At the r2SCAN + one-dimensional multiphonon theory with HSE06 coupling level, the phosphorus-hydrogen pair (P_C–H_i) in 4H-SiC (cubic-like C lattice site (k), N↑ − N↓ = 1 at charge +1 and 0 at charge 0 (moments in μB), local-minimum but not lowest-energy structure at charge +1) (remark: one charge is never the lowest (negative U); other routes probably dominate; such values missed their lab check badly, and real capture can be far faster) shows a direct multiphonon electron capture cross-section at 300 K, charge state +1 of 8.1e-23 cm².